First-principles data

| Compound | Symmetry | Functional | Result |
|---|---|---|---|
| Ga1 Mg14 Y1 | Amm2, orthorhombic | r2SCAN meta-GGA | shear modulus 14.8 GPa; Young's modulus 39.8 GPa; Poisson ratio 0.34; density 2.28 g/cm³; hydrostatic bulk modulus 41.5 GPa; universal anisotropy index 3.6 |
| La1 O8 Sr3 V2 | Amm2, orthorhombic | r2SCAN+U | magnetic moment 0.00 μB/atom |
| C18H18Br2N2O2 | P-1, triclinic | r2SCAN+rVV10 | quadrupole coupling size (N) 3.55 MHz; highest NQR line (N) 2.98 MHz; field gradient Vzz (Br) 72.9 ×10²¹ V/m²; field gradient's asymmetry (Br) 0.09; quadrupole coupling size (Br) 544 MHz; highest NQR line (Br) 272 MHz |
| BaPdP | P21/c | r2SCAN+rVV10 | distance to the next valence band 0.13 eV |